Computed values

HSE06 predicts that monoclinic CdPb2O2At2 [C2/m] has a calculated least direct gap of 2.73 eV, a calculated band gap with spin-orbit coupling of 1.79 eV and a calculated least direct gap with spin-orbit coupling of 1.86 eV.
r2SCAN predicts that monoclinic BaAlB4O8(OH)·H2O [C2/c] has a r2SCAN gap without the coupling of 6.14 eV.
r2SCAN gives orthorhombic Ho3Pt2Ga9 [Immm] a states at Fermi level with spin-orbit coupling of 0.27 per eV per atom.
r²SCAN shifted to the HSE06 gap gives tetragonal CaCoN [P4_2/mmc] a refractive index at 589 nm (across c) of 3.23 and a refractive index at 589 nm (along c) of 1.99.
r2SCAN gives monoclinic NaLi3Ce2Se6 [C2/m] an electrons per atom (filled shells, Ce 5d) of 2.2, an electrons per atom (filled shells, Ce 4f) of 1.0, a band centre from the valence band top (filled shells, Ce 4f) of -0.91 eV, an electrons per atom (filled shells, Se 4p) of 4.7 and a band centre from the valence band top (filled shells, Se 4p) of -1.63 eV.
r2SCAN predicts that Ba4IrAg3 [Pm] has a states at the Fermi level of 0.62 per eV per atom.
r²SCAN+U+rVV10 gives cubic Na6MnBr6Cl2 [Fm-3m] a field gradient's asymmetry (Br) of 0.00, a quadrupole coupling size (Br) of 51.9 MHz, a highest NQR line (Br) of 26.0 MHz and a field gradient Vzz (Cl) of 0.00 ×10²¹ V/m².
r2SCAN gives tetragonal Mg4NiRh5 [P4/mmm] a field gradient Vzz (Ni) of -0.60 ×10²¹ V/m², a field gradient's asymmetry (Ni) of 0.00, a quadrupole coupling size (Ni) of 2.36 MHz and a highest NQR line (Ni) of 1.18 MHz.